Computed values

Q: What does r²SCAN+rVV10 give for BaCuSbTe3 (P21/m)?
A: The effective electron mass in the b direction is 0.13 m_0, the me* (⊥ bc) is 0.36 m_0 and the me* along c is 1.7 m_0.

Q: What does DFT-r2SCAN give for rhombohedral CaCd3(CO3)4 (R32)?
A: The electron mass m* in the basal (ab) plane is 0.54 m_0 and the me* along c is 1.5 m_0.

Q: What does DFT-r2SCAN give for YAg5Se4 (Immm)?
A: The electron effective mass along a is 0.039 m_0, the me* along c is 0.12 m_0 and the effective electron mass in the b direction is 0.15 m_0.

Q: What does DFT-r2SCAN give for high-temperature clinoenstatite (MgSiO3)?
A: The electron effective mass perpendicular to the ab plane is 0.43 m_0, the effective electron mass in the b direction is 0.45 m_0 and the electron effective mass along a is 0.47 m_0.

Task: estimate the r²SCAN+rVV10 result for hexagonal Ba3Sr2Sb3 (P6_3/mcm).
Answer: electron mass m* in the basal (ab) plane 0.51 m_0 and me* along c 0.23 m_0

Task: estimate the r²SCAN+U result for monoclinic Tl3Ni2PaO6 (C2/m).
Answer: electron effective mass along a 0.28 m_0, effective electron mass in the b direction 0.36 m_0 and electron effective mass perpendicular to the ab plane 5.2 m_0

Task: estimate the DFT-r2SCAN result for triclinic Gd2BiAuO6 (P-1).
Answer: electron effective mass me* at 19° to [01−1] 0.58 m_0, electron effective mass me* at 15° to [1−1−1] 0.91 m_0 and electron effective mass me* at 29° to [101] 1.5 m_0

Q: What does DFT-r2SCAN give for K3Tl2InO6 (C2/m)?
A: The electron effective mass along a is 0.31 m_0, the effective electron mass in the b direction is 0.31 m_0 and the electron effective mass perpendicular to the ab plane is 0.43 m_0.

Task: estimate the r²SCAN+rVV10 result for ScGa2Br5 (C2/c).
Answer: effective electron mass in the b direction 0.83 m_0, effective mass of electrons at an angle of 3° to the crystallographic c axis 1.2 m_0 and mn* at 3° to the bc-plane normal 11 m_0

Q: What does r²SCAN+rVV10 give for tetragonal PbCdIn2Cl6 (P4mm)?
A: The electron mass m* in the basal (ab) plane is 0.58 m_0 and the me* along c is 0.42 m_0.

Q: What does DFT-r2SCAN give for monoclinic Na2In2B2P4O16(OH)2 (P2_1/c)?
A: The electron effective mass me* at 12° to [10−1] is 0.56 m_0, the effective electron mass in the b direction is 0.61 m_0 and the electron effective mass me* at 22° to [101] is 0.63 m_0.

Task: estimate the r²SCAN+rVV10 result for triclinic C12H16Cl2MnN2O3 (P-1).
Answer: effective mass mn* for electrons 8° away from the a axis 7.0 m_0, me* at 9° from the (010) plane normal 9.0 m_0 and electron effective mass at 10° from the normal to the ab plane 46 m_0

Task: estimate the r²SCAN+rVV10 result for Rb4La3USe8 (R-3m).
Answer: electron mass m* in the basal (ab) plane 0.67 m_0 and me* along c 0.77 m_0

Task: estimate the DFT-r2SCAN result for trigonal CsHoW2O8 (P-3m1).
Answer: electron mass m* in the basal (ab) plane 1.1 m_0 and me* along c 4.7 m_0

Task: estimate the r²SCAN+rVV10 result for monoclinic Cs2Tm2HfS6 (C2/m).
Answer: effective electron mass in the b direction 0.35 m_0, electron effective mass me* at 18° to [101] 0.77 m_0 and electron effective mass me* at 5° to [10−1] 1.6 m_0

Q: What does DFT-r2SCAN give for CaMnGe (P4/nmm)?
A: The electron mass m* in the basal (ab) plane is 0.47 m_0 and the me* along c is 1.5 m_0.

Q: What does DFT-r2SCAN give for tetragonal Li6MnS4 (P4_2/nmc)?
A: The electron mass m* in the basal (ab) plane is 1.2 m_0 and the me* along c is 0.80 m_0.

Q: What does DFT-r2SCAN give for tetragonal K2NaBiO4 (I-4)?
A: The electron mass m* in the basal (ab) plane is 0.68 m_0 and the me* along c is 0.63 m_0.

Q: What does r²SCAN+rVV10 give for C7H7ClN2O3 (C2/c)?
A: The effective electron mass in the b direction is 3.7 m_0, the effective mass of electrons at an angle of 5° to the crystallographic c axis is 7.3 m_0 and the mn* at 5° to the bc-plane normal is 32 m_0.

Task: estimate the r²SCAN+U result for tetragonal Ba2CaCr2O6 (I4/mmm).
Answer: electron mass m* in the basal (ab) plane 0.60 m_0

Task: estimate the r²SCAN+rVV10 result for C16H24N2NiO10S2 (P-1).
Answer: electron effective mass me* at 15° to [1−10] 23 m_0 and electron effective mass me* at 19° to [110] 30 m_0

Task: estimate the r²SCAN+rVV10 result for tetragonal K2SCl4 (I4/mmm).
Answer: electron mass m* in the basal (ab) plane 0.57 m_0 and me* along c 24 m_0

Task: estimate the r²SCAN+rVV10 result for NaPbAuS2 (P2/c).
Answer: effective electron mass in the b direction 0.26 m_0, electron effective mass at 14° from the normal to the ab plane 0.33 m_0 and effective mass mn* for electrons 14° away from the a axis 0.45 m_0

Q: What does DFT-r2SCAN give for CdZn(SeCN)4 (I-4)?
A: The electron mass m* in the basal (ab) plane is 1.6 m_0 and the me* along c is 1.4 m_0.